According to SevenNet-0 (machine-learned potential), monoclinic Ni₃Sn₂Sb₂(001) (space group No. 12) (15.6 Å slab) has a surface energy γ of 0.48 J/m².
At the SevenNet-l3i5 (machine-learned potential) level, monoclinic Ga₂Ge₂O₇ (space group No. 15) shows a volume per atom of 12.6 Å³ per atom.
According to PBEsol, a neutral aluminum antisite on the indium site in monoclinic ordered Sc₀.₂₅In₀.₅Al₀.₂₅N (space group No. 12) (32-atom simulation cell, with respect to the elemental phases) has an energy of formation of -2.53 eV.
According to optB88-vdW, monoclinic AlBN₂ (space group No. 8) has a theoretical Eg of 2.38 eV.
According to MACE-MPA-0 (machine-learned potential), monoclinic NiCu₄(001) (space group No. 12) (10.9 Å slab) has a surface energy γ of 1.51 J/m².
According to B3LYP+D3(BJ)-ATM, the neutral indium vacancy in cubic ordered Sc₀.₇₅In₀.₂₅N (space group No. 221) (supercell size: 32 atoms) has a theoretical gap between the highest occupied and lowest unoccupied levels of 0.000 eV.
At the PBEsol level, Al2PAs (space group Pmn21) shows a formation energy per atom of -0.50 eV/atom.
According to PBEsol, a two-dimensional (2D) nanosheet of TiSTe (remark: doubtful) has an electron affinity (EA) of 5.08 eV.
At the PBE level, phosphorus incorporated on the germanium sublattice (site 4 of 7) in monoclinic ordered Sn₀.₁Ge₀.₇Si₀.₂ (space group No. 8) (substitution level 1/21) (remark: doubtful: it includes the strain energy of another functional's geometry) shows an energy of substitution of 0.53 eV.
According to PBEsol, orthorhombic Zr₄CN (space group No. 65) has a density of states within about 0.2 eV of the Fermi energy of 0.633 states/eV per atom.
According to PBE, manganese incorporated on the ruthenium sublattice (next to 3 Ge, 6 Ru and 4 Si) in monoclinic ordered RuGe₀.₅Si₀.₅ (space group No. 4) (substitution level 1/16) (remark: doubtful: the moment doesn't fit the electron count, so bands are partly filled on this k-mesh) has a net magnetic moment of the simulation cell (spin only) of 1.616 Bohr magnetons and a max. atomic spin moment ms of 1.989 Bohr magnetons.
At the AM05 level, YGa3Sc6N10 (space group Pm) (remark: doubtful: it includes the strain energy of another functional's geometry) shows a formation energy per atom of -1.51 eV/atom.